Calculated properties

1. LiPd2Al4 (space group #166): r2SCAN magnetic moment 0.0 Bohr magnetons per atom
2. Ni3GeSb (space group Pnma): r2SCAN B_0 153 GPa
3. Hf2Ge2PS (space group P4/nmm): r2SCAN E_f -1.0 eV/atom
4. NbVO5 (space group #31): r2SCAN+rVV10 E_f -2.7 eV/atom
5. Sc4GeS2 (space group #63): r2SCAN E_f -1.5 eV/atom
6. orthorhombic InS (space group #58), (101) facet: r2SCAN+rVV10 specific surface energy 0.5 J m-2
7. Ba2Sr2Ni8V7MoO32 (space group #5): r2SCAN+U max. atomic moment 1.68 μB, spontaneous magnetization 0.00 T, FM stabilisation energy against the most favourable competing order -7 meV per magnetic atom
8. BiSc3Ge12Se18 (space group R-3), (0001) surface: r2SCAN+rVV10 (remark: may be polar) specific surface energy 0.5 J m-2
9. CsTh2Sb3 (space group P-3m1): r2SCAN B_0 38 GPa
10. Mo5O12 (space group #230): r2SCAN+U magnetic moment 0.0 Bohr magnetons per atom
11. CoAsO4 (space group #109): r2SCAN+U mass density 6.12 g cm⁻³
12. Pb5Ti4O13 (space group #59): r2SCAN+rVV10 mass density 8.08 g cm⁻³, E_hull (compound itself excluded from the hull) 4 meV/atom, crystal binding energy relative to isolated atoms 5.76 eV/atom
13. MgCd3S4 (space group #221): a fit to the RPA's screening (on r2SCAN's bands) range-separation parameter of the model dielectric function 1.31 Å⁻¹
14. Mg2VB5 (space group #63), (170) facet: r2SCAN work function Φ 3.9 eV
15. Na3Li12ScV15O45(BO3) (space group #1): PBEsol E_f -2.4 eV/atom
16. Cu6WSiSe8 (space group #216): r2SCAN+rVV10 modulus of rigidity 23 GPa, modulus of elasticity 60 GPa
17. MgTiGaB3 (space group P-3m1): r2SCAN magnetic moment 0.0 Bohr magnetons per atom
18. Cu2NiSi (space group P4/nmm): r2SCAN B_0 182 GPa
19. W3Si4 (space group #139), (110) facet: r2SCAN work function Φ 4.4 eV
20. BiZnAsO6 (space group #163): r2SCAN B_0 165 GPa
21. Li2SiN2 (space group #122): r2SCAN mass density 2.57 g cm⁻³, E_hull (compound itself excluded from the hull) 47 meV/atom, crystal binding energy relative to isolated atoms 4.55 eV/atom
22. MgSn(CO3)2 (space group R-3): HSE06 calculated band gap E_g 4.9 eV
23. GaAl2CrVSiO12 (space group P-1): r2SCAN calculated band gap E_g 1.5 eV
24. K3Mo4Tc2Sb3Se3 (space group #38): r2SCAN+rVV10 E_f -0.5 eV/atom